Simulation summary

According to r2SCAN, orthorhombic LaY₂Pt₄ in Immm, No. 71 has a states at the Fermi level of 0.55 per eV per atom.
According to r2SCAN, orthorhombic Ho₂Ni₂Al in Immm, No. 71 has a colour CIELAB (L*) of 79, a colour CIELAB (a*) of 0.00, a colour CIELAB (b*) of 2 and a colour CIELAB (C*) of 2.
According to r2SCAN, tetragonal Fe₂Rh₃ in I4/mmm, No. 139 has an electrons per atom (filled shells, Fe 3d) of 6.4, a band centre from the Fermi level (filled shells, Fe 3d) of -3.85 eV, an electrons per atom (filled shells, Rh 4d) of 8.3 and a band centre from the Fermi level (filled shells, Rh 4d) of -2.89 eV.
At the r2SCAN level, monoclinic Sr₃BiAlO₆ in P2₁/c, No. 14 shows a quadrupole coupling size (Al) of 10.7 MHz and a highest NQR line (Al) of 3.18 MHz.
According to r2SCAN+rVV10, orthorhombic SrMgTe₂ in Pnma, No. 62 has an energy of formation of -1.43 eV/atom.
According to r2SCAN, trigonal W₃MoFe₈ in P3m1, No. 156 has a sizes of spin moments (with spin-orbit coupling, Mo) of 0.29 μB, a sizes of spin moments (with spin-orbit coupling, Fe) of 2.65 μB and a net spin moment (with spin-orbit coupling) of 20.99 μB per formula unit.
At the r2SCAN shifted to the HSE06 gap + SOC level, tetragonal BaPaPO₂ in P4mm, No. 99 shows a computed onset above band gap of 0.55 eV, an onset of direct absorption at 10 per μm of 2.53 eV, a direct absorption at 589 nm of 0.00 per μm and an efficiency of an ideal solar cell 0.5 μm thick by direct absorption of 13.1 %.
According to r2SCAN+rVV10, triclinic C₁₅H₁₀O₂ in P1̄, No. 2 has an electron mass (at 13° from [111]) of 3.9 m_e, an electron mass (at 22° from [10−1]) of 9.8 m_e and an electron mass (at 20° from b) of 23 m_e.